amorphous-phase In₂O₃, O atom (of a hydroxyl; neighbours In at 2.20 Å (which has 5 O), In at 2.21 Å (5 O), In at 2.62 Å (6 O); H at 0.995 Å; 1.0 Å from the defect) at interstitial H (charge +1; as a hydroxyl; nearest metals In at 2.6 Å, In at 2.7 Å, In at 2.8 Å, In at 2.9 Å and In at 3.1 Å) | HSE06 ΔSCF on r²SCAN geometries (remark: a learned potential made the glass; without the cell's charged background, about 0.2 eV higher per unit of positive charge) | core-electron binding energy shift ΔCEBE of O 1s from the O mean in the defect-free film: 1.51 eV
amorphous Ga-Zn oxide (Ga:Zn = 2:1), O atom (neighbours Ga at 1.81 Å (which has 4 O), Ga at 1.85 Å (4 O), Ga at 2.17 Å (4 O); 2.59 Å from the defect) at an O vacancy holding one H (charge -1; as H on metal; the missing O was bonded to 3 Ga; nearest metals Ga at 1.4 Å, Ga at 1.6 Å, Ga at 2.2 Å, Ga at 3.4 Å and Zn at 3.4 Å) | r²SCAN ΔSCF (remark: not checked against measurements; a learned potential made the glass; metals trap two of the electrons, and in HSE06 such forms are almost never as stable as charge +1; without the cell's charged background, about 0.2 eV higher per unit of positive charge) | core-electron binding energy shift ΔCEBE of O 1s from the O mean in the defect-free film: -0.20 eV